Simulation summary

Ga<sub>2</sub>BAs<sub>3</sub>O<sub>12</sub> (space group P6<sub>3</sub>/m, hexagonal) / r2SCANh / electronic permittivity 2.99 / lowest optical vibration at Γ 77 cm⁻¹ / highest vibration at Γ, with the longitudinal shift 1448 cm⁻¹
Ba<sub>2</sub>ZnWO<sub>6</sub> (space group Fm-3m, cubic) / r2SCANh / electronic permittivity 4.37 / lowest optical vibration at Γ 122 cm⁻¹ / highest vibration at Γ, with the longitudinal shift 831 cm⁻¹
LiGaSn<sub>2</sub>Se<sub>6</sub> (space group Cc, monoclinic) / HSEsol / electronic permittivity 5.64 / lowest optical vibration at Γ 31 cm⁻¹ / highest vibration at Γ, with the longitudinal shift 282 cm⁻¹
SrZnB<sub>2</sub>O<sub>5</sub> (space group C2, monoclinic) / PBE0 / electronic permittivity 2.73 / lowest optical vibration at Γ 103 cm⁻¹ / highest vibration at Γ, with the longitudinal shift 1517 cm⁻¹
Ba<sub>2</sub>LuTaO<sub>6</sub> (space group Fm-3m, cubic) / HSE06 hybrid DFT / electronic permittivity 4.10 / lowest optical vibration at Γ -46 cm⁻¹ / highest vibration at Γ, with the longitudinal shift 836 cm⁻¹
HoTa<sub>3</sub>O<sub>9</sub> (space group P2<sub>1</sub>/m, monoclinic) / r2SCANh / electronic permittivity 4.62 / lowest optical vibration at Γ -40 cm⁻¹ / highest vibration at Γ, with the longitudinal shift 976 cm⁻¹
La3FeO6 (space group Cmc21) / HSE06, on the structure from r2SCAN+U / electronic permittivity 3.95
BaGa<sub>2</sub>SiSe<sub>6</sub> (space group P1, triclinic) / r2SCANh / electronic permittivity 5.80 / lowest optical vibration at Γ 48 cm⁻¹ / highest vibration at Γ, with the longitudinal shift 453 cm⁻¹
MgMnTi<sub>2</sub>O<sub>6</sub> (space group R3, rhombohedral) / HSE06, on the structure from r2SCAN+U / electronic permittivity 4.62
ScV<sub>2</sub>O<sub>6</sub> (space group Cm, monoclinic) / HSE06, on the structure from r2SCAN+U / electronic permittivity 5.07
BaZnGeSe<sub>4</sub> (space group Ama2, orthorhombic) / r2SCAN meta-GGA / electronic permittivity 5.50 / lowest optical vibration at Γ 33 cm⁻¹ / highest vibration at Γ, with the longitudinal shift 303 cm⁻¹ / mean frequency of the polar vibrations 103 cm⁻¹
triclinic BiNiO<sub>3</sub> / HSE06, on the structure from r2SCAN+U / electronic permittivity 6.69
LiMnTiO<sub>4</sub> (space group C2/c, monoclinic) / HSE06, on the structure from r2SCAN / electronic permittivity 4.39
GaAs / r2SCANh / electronic permittivity 10.76 / lowest optical vibration at Γ 269 cm⁻¹ / highest vibration at Γ, with the longitudinal shift 293 cm⁻¹; vs experimental value: electronic permittivity 10.9 (300 K)
BaAu2SiSe4 (space group I222) / r2SCAN meta-GGA / electronic permittivity 6.83
Cd2Ge7O16 (space group P-4b2) / HSE06 hybrid DFT / electronic permittivity 3.35 / lowest optical vibration at Γ 36 cm⁻¹ / highest vibration at Γ, with the longitudinal shift 910 cm⁻¹